DFT results

Crystal; Symmetry; System; Theory; Result
Y₃GaO₆; R3, no. 146; -; r²SCAN; volume 13.1 Å³ per atom
MoSiC₂; P6₃mc, no. 186; -; r²SCAN; "lattice constant a 3.105 Å; lattice constant c 11.13 Å; density 5.289 g/cm³; mean distance to the nearest neighbour 1.929 Å"
Sr₂Cu; Pnnm, no. 58; on the lattice of Sr2Au; r²SCAN; density of states within about 0.2 eV of the Fermi level 0.659 states/eV per atom
CdSc₂O₄; P4̄2m, no. 111; -; SevenNet-l3i5 (machine-learned potential); volume 17.1 Å³ per atom